- Sn₂GeSi₃N₈ [R3m], In_Sn defect (6-fold site), 1 of 4 replaced: mBEEF total magnetization of the cell 1 μB, largest local magnetic moment (spin contribution) 0.128 μB
- IrTi₂Si₂ [C2/m], (010) surface plane, film 7.7 angstroms in thickness: PBEsol workfunction 4.59 eV
- CoNb₄As [P4/mcc], As_Nb⁰ defect, 24 atoms per supercell: OFR2 electronic density of states near the Fermi level (within about 0.4 eV) 0.800 states/eV per atom
- GaV₂C [P6₃/mmc]: HSEsol+SOC electronic density of states near the Fermi level (within about 0.4 eV) 0.411 states/eV per atom
- Co2Ni5Pt3Cu6 [P1]: r²SCAN magnetic moment 0.51 μ_B/atom
- RbICl₆ [Cm]: PBEsol a 23.84 Å, cell length b 7.854 Å, c lattice constant 13.57 Å
- Al₂BAs₃ [I4̄m2], Si_B defect, 1 of 5 replaced: PET-OMat-S (machine-learned potential) substitution energy E_sub -0.76 eV
- ZrScSi [P4/nmm], V_Zr⁰ defect, 24 atoms per supercell: vdW-DF3-opt1 electronic density of states near the Fermi level (within about 0.4 eV) 0.911 states/eV per atom